Simulation summary

r2SCAN+U+rVV10 gives BiNi2AlO6 in No. 165 a computed band gap of 1.27 eV.
HSE06 hybrid DFT gives RhVO4 in No. 13 a computed band gap of 0.71 eV.
r2SCAN meta-GGA predicts that Na3Mn2P3 in No. 2 has a computed band gap of 0.83 eV.
r2SCAN+U gives TmFeO3 in No. 62 (remark: 4f levels left out) a computed band gap of 2.71 eV.
HSE06 hybrid DFT gives Li3Fe(O2)3 in P6322 a computed band gap of 2.32 eV.
HSE06 hybrid DFT predicts that TaVO3F4 in No. 9 has a computed band gap of 4.74 eV.
HSE06 hybrid DFT predicts that Be3WN4 in No. 31 has a computed band gap of 4.11 eV.
r2SCAN meta-GGA predicts that CsMnSe2 in No. 122 has a computed band gap of 0.00 eV.
HSE06 hybrid DFT predicts that Sc2Zr4O8Se2S in No. 164 has a computed band gap of 1.84 eV.
r2SCAN+U+rVV10 gives CoO(CO2)F in P4/nmm a computed band gap of 1.34 eV.
r2SCAN+rVV10 predicts that HgNiSe2 in No. 143 (non-spin-polarized) has a computed band gap of 0.00 eV.
HSE06 hybrid DFT predicts that Ba2C3 in No. 12 has a computed band gap of 1.10 eV.